{"formula": "amorphous InGaZnO4 (cooled at 3 K/ps)", "case": "O vacancy holding one H (charge 0; as H on metal; the missing O was bonded to 1 In, 1 Ga and 1 Zn; nearest metals Zn at 1.7 Å, In at 2.0 Å, Ga at 2.4 Å, Ga at 3.4 Å and Ga at 3.6 Å)", "xc": "LAK on r²SCAN geometries", "remark": "not checked against measurements; a learned potential made the glass; this form is never the stable one in HSE06", "square root of the second central moment of the full EPR spectrum due to In, Ga and H hyperfine interactions [mT]": 232.9, "rms width of the whole ESR spectrum from In, Ga and H hyperfine coupling with the dominant nucleus omitted [mT]": 30.0, "spin delocalization (participation ratio, fraction of the ~170-atom cell)": 0.052}